DFT results

With DFT-HSE06, we obtain for Br2ORb4 (I4/mmm, tetragonal) a computed minimum vertical band gap of 1.737 eV.
As measured, GaP0.6As0.4 (alloy, F-43m) has a smallest direct gap of 2.16 eV (polycrystal, 1e+17 carriers per cm³, 300 K, electroreflectance). With DFT-HSE06, we obtain for ordered GaP0.6As0.4(1 0 0) surface (Imm2, orthorhombic) (5.9 Å thick film) a computed minimum vertical band gap of 1.259 eV.
With mBEEF, we obtain for Pb3Se2Te(1 1 0) surface (P2/m, monoclinic) (7.6 Å thick film) a computed minimum vertical band gap of 1.061 eV.
With DFT-PBEsol, we obtain for Pb3ZnSTe3 (Amm2) a computed minimum vertical band gap of 0.570 eV.
Measurements on BaTa2O6 (tetragonal, P4/mbm) find a band gap of 3.8 eV. Calculations on BaTa2O6 (P-31m) with BLYP yield a computed minimum vertical band gap of 4.381 eV.
Calculations on Pb2SSe2Sn(1 0 0) surface (Imm2, orthorhombic) (8.4 Å thick film) with DFT-PBEsol yield a computed minimum vertical band gap of 0.896 eV.
Calculations on Al3As2Sb (Pmn21) with DFT (LDA) yield a computed minimum vertical band gap of 0.742 eV.
With DFT-HSE06, we obtain for MgPbS3Sn (P3m1, trigonal) a computed minimum vertical band gap of 0.867 eV.
Calculations on SiTe4Tl2Zn(1 0 0) surface (I-42m, tetragonal) (8.3 Å thick film) with DFT-HSE06 yield a computed minimum vertical band gap of 1.451 eV.
Calculations on Cs2Po5(0 0 1) surface (C2/m, monoclinic) (15.9 Å thick film) with DFT-r2SCAN yield a computed minimum vertical band gap of 0.196 eV.
With mBEEF, we obtain for the (100) surface of FrCdP (P4/nmm) (11.2 Å film) a computed minimum vertical band gap of 0.632 eV.
With HSEsol, we obtain for Na3As-type Na3P(10-10) surface (4.3 Å thick film) a computed minimum vertical band gap of 0.491 eV.
Calculations on a sheet of Al2Si2P3Br3 (P31m) (1 layer) with GW (G0W0@r²SCAN) yield a computed minimum vertical band gap of 4.247 eV.
Calculations on the (10-11) surface of ilmenite-type ZnGeO3 (R-3) (16.5 Å film) with HSEsol yield a computed minimum vertical band gap of 3.555 eV.
With DFT-PBEsol, we obtain for BiCsNa2 (Fm-3m, cubic) (remark: doubtful: the gap is so narrow that the bands may be crossed or inverted) a computed minimum vertical band gap of 0.133 eV.
With DFT-HSE06, we obtain for Ag2AlBO4(1 0 0) surface (I-4, tetragonal) (12.0 Å thick film) a computed minimum vertical band gap of 2.498 eV.
Calculations on β-CN2Sr(11-20) surface (R-3m, rhombohedral) (7.9 Å thick film) with SG4 yield a computed minimum vertical band gap of 2.905 eV.
Calculations on the (100) surface of YNbN2 (Pnma) (8.4 Å film) with DFT-HSE06 yield a computed minimum vertical band gap of 0.483 eV.
With DFT-HSE06, we obtain for AsO4Pd(1 1 0) surface (I4_1md, tetragonal) (9.2 Å thick film) (remark: doubtful) a computed minimum vertical band gap of 0.322 eV.
With r²SCAN+D3(BJ)-ATM, we obtain for O4SiTi(1 0 0) surface (P-42_1m, tetragonal) (4.4 Å thick film) a computed minimum vertical band gap of 3.689 eV.
With HSE12s, we obtain for Ag2S3Si(1 0 0) surface (Cmc2_1, orthorhombic) (17.1 Å thick film) a computed minimum vertical band gap of 2.907 eV.
Calculations on the (010) surface of BaSI (C2/m) (9.5 Å film) with DFT-PBEsol yield a computed minimum vertical band gap of 1.400 eV.
With HSEsol, we obtain for AgRb2S4Ta(0 1 0) surface (Fddd, orthorhombic) (10.1 Å thick film) a computed minimum vertical band gap of 2.708 eV.
With DFT-HSE06, we obtain for the (100) surface of K3F2Br (Immm) (10.7 Å film) a computed minimum vertical band gap of 4.559 eV.